Calculations on a sheet of BiSbS3 (C2/m, #12) (1 ML) with r2SCAN+D3(BJ) yield an ionisation energy of 6.05 eV.
With DFT-PBEsol, we obtain for Cd3HgTe4 (Cm) a unit cell dimension a of 17.05 angstrom, a lattice constant b of 4.601 angstrom, a c of 7.953 angstrom, a density of 6.311 g/cm³, a mean distance to the closest neighbouring atom of 2.816 angstrom and a cell angle beta (conventional cell) of 117.8 degrees.
With DFT-PBEsol, we obtain for the point defect Va_Rb (q = 0) in body-centered cubic Rb (32-atom supercell, referenced to the pure elements) an E_f of 0.28 eV. Experiment gives Rb (Im-3m) a vacancy formation energy of 0.27 eV.
Calculations on the point defect Va_In (q = 0) (6-fold site) in Ni2In3 (P-3m1, #164) (calculated in a cell of 30 atoms) with DFT (r2SCAN) yield a density of states N(E) averaged over approximately E_F ± 0.4 eV of 0.382 states/eV per atom.
With r2SCAN+D3(BJ), we obtain for a sheet of HfSSe (Cm, #8) (1 ML) a conduction band minimum below the vacuum level of 4.94 eV.
Calculations on the (11-20) surface of AlB2-type NbB2 (P6/mmm) (6.2 Å film) with WC yield a work function φ of 4.75 eV. Experiment gives NbB2 (P6/mmm) a work function of 4.07 eV (298 K).
Calculations on the (110) surface of VCo2Sn (Fm-3m) (8.4 Å film) with DFT-PBEsol yield a magnetization M of 0.23 Bohr magnetons per atom.
With hybrid DFT (HSE06), we obtain for Y3In2N5 (11-20) (R-3m, #166) (3.4 Å slab) an ionisation energy of 4.03 eV.
With DFT (r2SCAN), we obtain for a neutral O vacancy (next to 1 Al and 1 Ta) in Sr3Al3Si2TaO14 (P321) (46-atom cell, from the pure elements) an E_f of 6.63 eV.
With PBE+D3(BJ), we obtain for W2S3Se (Cm, #8) a unit cell dimension a of 25.25 angstrom, a lattice constant b of 3.184 angstrom, a c of 5.509 angstrom, a density of 8.342 g/cm³, a mean distance to the closest neighbouring atom of 2.427 angstrom and a cell angle beta (conventional cell) of 102.5 degrees.
Calculations on AgAl6 (11-20) (R-3, #148) (3.8 Å slab) with EAM (force field) yield an E_surf of 1.27 J m⁻².
With PET-OMat-S+D3(BJ) (machine-learned potential), we obtain for a sheet of InGa3Se4 (Cm, #8) (1 ML) a cleaving energy of 0.30 J m⁻².